First-principles data

Crystal  Space group  System  Functional  Density of states within about 0.4 eV of the Fermi level [states/eV per atom]  Spin polarisation near the Fermi level [%]  Net spin moment of the cell [μB]  Largest spin moment on one atom [μB]
InCrO2  R-3m  Hg substituting for In, 1 in 7  r2SCAN  0.200  84.55  20.33  2.862